m-zirconium oxide, niobium-hafnium pair (Nb_Zr–Hf_Zr), charge -1, spin 1, about C1 symmetry, nucleus: O with 3 Zr at 2.13 to 2.24 Å and 1 Nb at 2.21 Å, 2.21 Å from the atom with the most spin by r2SCAN on HSE06 geometries -> ¹⁷O quadrupolar coupling constant C_Q -1.06 MHz, local spin population from Voronoi analysis 0.057 electrons
Si4O5N2 on Si(001), Si atom (bonded to 1 O at 1.62 Å, 2 N at 1.70 to 1.78 Å and 1 Cl at 2.07 Å; bonded to the added Cl; 4.1 Å into the amorphous Si4O5N2 from the interface) at a Si dangling bond (backed by two N and one O) with added Cl (charge 0; 4.2 Å into the amorphous Si4O5N2 from the interface) in a stack by PBEsol ΔSCF on HSE06 geometries (remark: atoms' shifts narrowly missed their lab check; one small model of the interface; the frozen core made Si's shifts 12% too large in test molecules; includes this model's interface dipole) -> Si 2p core-level shift relative to the mean binding energy inside defect-free Si 3.44 eV, Si 2p initial-state shift with respect to the average binding energy in the interior of the silicon without the defect 1.91 eV, final-state contribution to the Si 2p core-level shift relative to the mean line inside defect-free Si 1.53 eV
bare (110) facet of InP, band of the In-Cl stretch of Cl bonded to In (one mode per cell) at the reacting site after the step MoO2Cl2 → MoO2Cl* + Cl*, 1.5 nm² surface cell by rev-vdW-DF2 (remark: the product may have lower forms) -> harmonic vibrational wavenumber ν̃ 309 1/cm
N_O near the a-Al2O3/a-InGaZnO4 interface, at a depth of 1.8 Å in amorphous InGaZnO4 from interface 2, with 2 In and 2 Zn nearest neighbors by r2SCAN (remark: one site in one model; shallow levels aren't counted; includes a wider rearrangement of the stack; a more oxidized form may be more stable) -> energetically favored charge state with the Fermi level at the top of the valence band of amorphous InGaZnO4 5 e, stable charge state with the Fermi level at the conduction band minimum of a-InGaZnO4 -1 e